An O atom (bonded to 3 In and 1 Zn at 2.07 to 2.20 Å) in amorphous InZnO_x (In/Zn = 5/1) (defect-free, melt-quenched sample 3) was studied in r²SCAN with semicore states (remark: such values missed their lab check; a learned potential made the glass), where its ¹⁷O quadrupole coupling C_Q (eQV_zz/h) equals 2.59 MHz. Within r²SCAN+rVV10 on rev-vdW-DF2 geometries, an ordered monolayer of the thiol C10H5F17S (R-SH → RS* + H*, R = 1H,1H,2H,2H-perfluorodecyl, H* on a surface anion) on bare monoclinic ZrO2(001) (2.48 molecules per nm², 2 per cell) (remark: not checked against measurements; the surface may rebuild to a lower form; includes a rearrangement of the surface) is found to have an energy of reaction per attached molecule starting from the unfunctionalised substrate and the gas (negative if downhill) of -2.62 eV. Within r²SCAN with semicore states, a Ga atom (bonded to 4 O at 1.85 to 1.89 Å) in amorphous InGaO_x (In/Ga = 1/1) (defect-free, melt-quenched sample 6) (remark: such values missed their lab check; a learned potential made the glass) is found to have a ⁷¹Ga quadrupole coupling C_Q (eQV_zz/h) of -7.2 MHz. nitrogen substituting for oxygen together with added hydrogen near the amorphous Al<sub>2</sub>O<sub>3</sub>/amorphous InGaZnO<sub>4</sub> interface (within non-crystalline InGaZnO<sub>4</sub>, 6.5 Å from interface no. 1) was studied in r²SCAN (remark: one site in one model; one charge is only metastable; the glass itself may hold the carrier; the passivant doesn't stay bonded at the defect; includes a wider rearrangement of the stack; the same calculation in HSE06 missed its lab check), where its thermodynamic transition level ε(+2/+1) relative to the valence band maximum of amorphous InGaZnO<sub>4</sub> equals 1.90 eV. Within PBEsol, the step edge parallel to [1-12] between (110) terraces of Rh (metallic rhodium) (Fm-3m, No. 225) (unreconstructed monolayer-high step modeled by a (7 5 -1) vicinal slab with 6.5 Å terraces, at the Rh site having 7 neighbors within a radius of 3.20 Å) is found to have a displacement u<sub>⊥</sub> from the bulk lattice site (normal to the vicinal plane, positive outwards) of -0.12 Å, an average relative bond-length change Δd/d<sub>bulk</sub> of -2.3 % and a centre of gravity of the occupied d states referenced to the Fermi energy of -2.41 eV. interstitial O at the MoSi<sub>2</sub>(110)/TaN(0001) coincidence interface (tetragonal MoSi<sub>2</sub>, N-terminated WC-type TaN) (area per solute 0.71 nm², supercell with 4:9 surface cells, rotation angle 0.1°, in-plane strains in TaN of 2.8% and 2.5%) was studied in PBEsol (remark: the same calculation in r2SCAN missed its lab check; an idealized interface, with no sites tried inside the TaN; the fracture surfaces are metastable), where its change in ideal work of separation per segregant atom, Rice-Wang thermodynamic model, segregant on the MoSi<sub>2</sub> fracture surface (negative if embrittling) equals -0.80 eV. Zn-substituted wurtzite BeO (41.7% cation-site substitution) (stress-free, one Be<sub>28</sub>Zn<sub>20</sub>O<sub>48</sub> SQS, homogeneous ferroelectric reversal along the path through the layered-hexagonal nonpolar reference) was studied in LDA (remark: the same calculation in r2SCAN+rVV10 missed its lab check; real films switch at far lower fields), where its intrinsic coercive field from the maximum slope of the switching path, forward equals 38.8 MV/cm and its intrinsic E<sub>c</sub> from the steepest slope of the path (backward) equals 38.9 MV/cm. An N atom (in C6H16NSi; bonded to 2 C and Si) of reacted SiH3(NiPr2) (split into C6H16NSi (on O) and H (on Zn)) on hydroxylated w-ZnO(0001) with a bridging OH coverage of 5.6 nm⁻² (coverage = 0.92/nm2) was studied in HSE06 ΔSCF on r²SCAN+rVV10 geometries (remark: not checked against measurements; the slab has an unscreened polarization field; other products may be lower), where its N 1s XPS chemical shift vs. the N atom bonded to 2 C and Si in the free SiH<sub>3</sub>(NiPr<sub>2</sub>) molecule equals -2.05 eV. Within r²SCAN, palladium impurity at the CSL Σ7 (21-30)[0001] symmetric tilt boundary in close-packed hexagonal ruthenium (solute concentration at the boundary of 1 atom/0.61 nm²) (remark: not checked against measurements; the host has moments that may be an artifact) is found to have a solute energy at the fracture surface, left in place after cleavage, relative to substitutional solution in bulk Ru (negative = segregates) of -1.02 eV. Diffusion of interstitial Co in sinoite (disilicon dinitride oxide) (path: the lowest for long-range travel along one line, charge +1) was studied in r²SCAN (remark: a rival form or path lies close; the supercell may bias an open shell's anisotropy; a doubtful electronic state; it may have changed its form; not checked against measurements), where its diffusion barrier at -2% equibiaxial strain in the (001) plane equals 0.574 eV. An O atom (bonded to 2 In and 1 Ga; 2.65 Å from the defect) at an O vacancy holding two H (charge 0; as two H on metals; the missing O was bonded to 2 In and 2 Ga; nearest metals Ga at 1.8 Å, In at 2.3 Å, Ga at 2.5 Å, In at 2.6 Å and Ga at 3.5 Å) in amorphous InGaO_x (In/Ga = 3/1) was studied in r²SCAN (remark: not checked against measurements; a learned potential made the glass; with the core hole its sign may differ), where its O 1s binding energy shift without final-state effects, relative to the O average in the defect-free film equals -0.12 eV and its initial-state O 1s core-level binding energy shift relative to the same atom in the defect-free structure equals 0.19 eV. The recoil ejection of AlH from the surface of initially clean Al(111) surface with H at a coverage of 4.8 × 10¹⁴ cm⁻² (AlH pushed outward along the surface normal as a whole, 3 Al-Al and 2 Al-H bonds to the substrate, Al 1.49 Å under the highest atom, 0.83 nm² surface cell, 0 K) was studied in RPBE on r²SCAN geometries (remark: the same calculation in r2SCAN missed its lab check on differences between elements' cohesive energies), where its ΔE for removal of neutral AlH to infinity (all atoms frozen) equals 3.21 eV. Within HSE06, Hg on Ga's site in beta-Ga2O3 (C2/m) (charge +1, spin 1, on the Ga site with 6 O at a mean 2.00 Å, about Cs symmetry, nucleus: Ga with 6 O at 1.92 to 2.08 Å, 3.14 Å from the atom with the most spin, mean of 2 alike) (remark: the isotropic part lacks core polarization) is found to have a Fermi contact term for ⁶⁹Ga of -24.9 MHz and a ⁶⁹Ga anisotropic hyperfine parameter b (A∥ = a + 2b) of 0.29 MHz. The P–vacancy complex (P<sub>Si</sub>–v<sub>Si</sub>) in 4H-silicon carbide (P6<sub>3</sub>mc, No. 186) (h and k Si sites, moment 2 μB for q = +1 and 3 μB for q = 0, metastable structure for q = +1) was studied in DD-r²SCAN (remark: the same atoms are lower as another defect; may be a broken-symmetry spin state; the spin is unsure; such values missed their lab check), where its luminescence band width at 0 K for capture of an electron by the defect with charge +1 equals 0.32 eV and its full width at half maximum of the emission band at 0 K for hole capture at charge 0 equals 0.36 eV. the aqueous conversion of [Ce(C6H6O7)(H2O)5]²⁺ (square antiprismatic, singlet, ligand bound by 1 alcohol O and 2 carboxyl O, protonated at carboxyl O ×2) to [Ce(C6H6O7)(H2O)6]²⁺ (tricapped trigonal prismatic, singlet, ligand bound by 1 alcohol O and 2 carboxyl O, protonated at carboxyl O ×2) (balanced by liquid water; ligand, in any protonation state: citrate) was studied in PBE0-D3(BJ)/SMD//B3LYP-D4 with no outer waters (remark: not checked against measurements), where its change in standard Gibbs free energy at 25 °C equals 23.4 kJ/mol. Within HSE06 ΔSCF on r²SCAN geometries, a Ga atom (with a share of the trapped electrons; neighbours O at 1.85, 1.88 and 1.89 Å; nearest metal Zn at 2.45 Å; 4.6 Å from the defect) at interstitial H (charge -1; as a hydroxyl; nearest metals Zn at 2.6 Å, Zn at 2.7 Å, In at 3.0 Å, Ga at 3.5 Å and In at 3.8 Å) in amorphous InGaZnO4 of low density (4.75 g/cm³) (remark: not checked against measurements; a learned potential made the glass; the structure isn't a minimum in HSE06; metals trap two of the electrons, and in HSE06 such forms are almost never as stable as charge +1; includes a lasting rearrangement of the glass; without the cell's charged background, about 0.2 eV higher per unit of positive charge) is found to have a core-electron binding energy shift ΔCEBE of Ga 2p from the Ga mean in the defect-free film of -0.96 eV.